With r2SCAN+rVV10, we obtain for tris(methylcyclopentadienyl)yttrium adsorbed on a full inhibitor layer of butanethiol (bound by BuSH + OH* → C4H9S* + H2O; 3.3 per nm²) on a-HfO2 (6.7 OH/nm²) (1.19 nm² cell) (remark: crowded by its periodic images; one patch of a glass that a learned potential made) a closest approach of the molecule's Y to any inhibitor H atom of 3.12 angstrom, a precursor Y height above the top non-hydrogen atom of the undisturbed layer of 0.8 angstrom and a net molecular charge in the adsorbed state (Bader partitioning) of 0.01 e.